[r2SCAN+rVV10] hexagonal ZrNi3(0001)/cubic Mg2Sn(111) (remark: this method failed a lab check: work of separation): interfacial work of separation = 1.99 J m⁻²
[r2SCAN+rVV10] hexagonal MoC(10-10)/cubic InP(110) (remark: this method failed a lab check: work of separation): interfacial work of separation = 1.82 J m⁻²
[r2SCAN meta-GGA] TaB on InAlAs2(110): interface energy per unit area = 2.29 J m⁻²
[r2SCAN+rVV10] trigonal SiO2(10-10)/bcc Mo(110) (remark: this method missed its lab check): film's out-of-plane static permittivity = 4.59
[a dielectric-dependent hybrid+SOC] PbTi0.75Sn0.25O3/KTaO3 heterostructure, (001) orientation, at the in-plane lattice constant of KTaO3 (remark: this method failed a lab check: barrier for electrons): band offset CBM(KTaO3) − CBM(PbSn0.25Ti0.75O3) = 0.252 eV
[r2SCAN with HSE06 band edges] crystalline NbVN2 on amorphous ZrO2 with 4.5 O/nm² between them (remark: a learned potential made the glass; doubtful): p-SBH = 3.243 eV
[HSE06 hybrid DFT] Te on the shared Ge/Si sublattice at the interface of CoSi2(001) with Si0.5Ge0.5(001), incorporated dose: 1.62x10^14 at/cm2 (remark: a lone dopant may differ; an idealized interface; the same calculation in r2SCAN failed its lab check): electron barrier height = 0.47 eV, ΦBp = 0.46 eV
[r2SCAN meta-GGA] HfSi2–AlGaSb2(110) interface: interface energy per unit area = 0.79 J m⁻²
[r2SCAN+rVV10 with HSE06 band edges] cubic InP(100)/tetragonal CdGeAs2(100) interface, fit 3 (remark: not checked against measurements): band offset VBM(InP) − VBM(CdGeAs2) = -0.52 eV, band offset CBM(InP) − CBM(CdGeAs2) = 0.41 eV
[r2SCAN+rVV10] monoclinic Al2O3(100)/chalcopyrite CuInTe2(001): interfacial work of separation = 0.17 J m⁻², shortest distance across the interface = 3.20 angstrom, potential step due to the interface dipole = -0.01 eV
[a dielectric-dependent hybrid+SOC] β-Al0.5In0.5GaO3/β-Al0.25Ga1.75O3 on β-Al0.25Ga1.75O3(010): band offset CBM(β-Al0.25Ga1.75O3) − CBM(β-Al0.5In0.5GaO3) = 0.392 eV, calculated band gap Eg of β-Al0.5In0.5GaO3 = 4.691 eV, calculated band gap Eg of β-Al0.25Ga1.75O3 = 5.310 eV
[r2SCAN with hybrid band edges] film of amorphous Nb0.6Si0.4O2.3 on GaN (remark: a learned potential made the glass; this method failed a lab check: barrier for electrons): conduction band discontinuity (Nb0.6Si0.4O2.3 minus GaN) = 1.079 eV
[r2SCAN+rVV10 with HSE06 band edges] orthorhombic TaNi3(010)/cubic InP(110) interface (remark: this method failed a lab check: a barrier's change between two metals on one substrate): n-SBH = 0.44 eV, p-SBH = 0.94 eV
[HSE06+SOC] GaP0.3125As0.6875/In0.25Ga0.75As0.5625P0.4375 heterostructure, (001) orientation, at the in-plane lattice constant of GaAs: band offset CBM(In0.25Ga0.75As0.5625P0.4375) − CBM(GaAs0.6875P0.3125) = -0.148 eV, band offset VBM(GaAs0.6875P0.3125) − VBM(In0.25Ga0.75As0.5625P0.4375) = 0.069 eV, calculated band gap Eg of GaP0.3125As0.6875 = 1.550 eV, calculated band gap Eg of In0.25Ga0.75As0.5625P0.4375 = 1.470 eV
[r2SCAN+rVV10 with HSE06 band edges] cubic Pd3Sn(100)/monoclinic Al2O3(100) interface (remark: this method failed a lab check: a barrier's change between two metals on one substrate): n-SBH = 2.56 eV, p-SBH = 4.08 eV
[r2SCAN with HSE06 band edges] ZrMo2–SiGe(110) interface (remark: this method failed its lab check): n-SBH = 0.55 eV, p-SBH = 0.49 eV
[a dielectric-dependent hybrid+SOC] PbTiO3/YIn0.5Ga0.5O3 heterostructure, (001) orientation, at the in-plane lattice constant of SrTiO3 (remark: this method failed a lab check: barrier for electrons): band offset CBM(YGa0.5In0.5O3) − CBM(PbTiO3) = 1.910 eV
[r2SCAN+rVV10 with HSE06 band edges] 1L GaSe/Sn(101) interface (remark: this method failed a lab check: a barrier's change between two contacts, against spectra): n-SBH = 0.76 eV, p-SBH = 2.228 eV
[r2SCAN+rVV10 with HSE06 band edges] Sn(100) coating on orthorhombic perovskite-type LaGaO3(100): n-SBH = 1.74 eV
[r2SCAN+rVV10] C2/m TaSb2(20-1) on I-42d AgGaTe2(110) (remark: this method failed a lab check: work of separation): interfacial work of separation = 0.72 J m⁻²
[r2SCAN meta-GGA] AuCu3 on F-terminated diamond(110): interface energy per unit area = -3.58 J m⁻²
[HSE06+SOC] Zn0.875Mg0.125Se0.6875Te0.3125/AlP0.25Sb0.75 on InP(110) (remark: this method failed a lab check: barrier for electrons): band offset CBM(AlP0.25Sb0.75) − CBM(Zn0.875Mg0.125Se0.6875Te0.3125) = 0.191 eV
[HSE06+SOC] AlN/In0.0625Al0.0625Ga0.875N heterostructure, (0001) orientation, at the in-plane lattice constant of Al0.0625Ga0.9375N (remark: this method failed a lab check: barrier for holes): band offset VBM(AlN) − VBM(In0.0625Al0.0625Ga0.875N) = -0.578 eV
[r2SCAN with HSE06 band edges] TaRu–GaN(000-1) interface (remark: this method failed its lab check): n-SBH = 0.40 eV, p-SBH = 2.75 eV